Computed values

β-Si3N4(0001) with 6.0 Si-H and 6.0 NH per nm², etch step (*N)2(*NH)SiH + HF(g) + HF(g) → (*N)2(*NH)SiF + HF(g) + H2(g) (HF replacing H, with a second HF as the proton's relay), simulation cell of 1.50 nm² / rev-vdW-DF2//r²SCAN+rVV10 (remark: not checked against measurements) / energy change on co-adsorbing the two unreacted molecules (negative means bound): -0.98 eV / reaction energy ΔEr (free reactants → free products): -1.49 eV / ΔE_rxn from isolated reactants to adsorbed products (before desorption): -1.90 eV / energy change on desorption of both gaseous product molecules: 0.41 eV